Computed values

an O vacancy near the interface of amorphous Al2O3 on amorphous InGaZnO4, 1.4 Å into the amorphous Al2O3 from interface 2, total charge +2, reaction: H in the O vacancy + H on a nearby anion → the vacancy + H2 | HSE06 (remark: one path at one site in one model; the end differs between HSE06 and r2SCAN; not checked against measurements) | reverse barrier 0.52 eV
a Si dangling bond (backed by two Si and one O) near the interface of Al2O3 on Si(001), 0.6 Å into the Si from interface 1, the upper (001) face of Si against Al2O3, total charge +1, reaction: Si-H + H on an anion → bare Si + H2 | HSE06 (remark: one path at one site in one model; the end is hardly a minimum; this method missed its lab check) | reverse barrier 0.02 eV | reaction energy 1.20 eV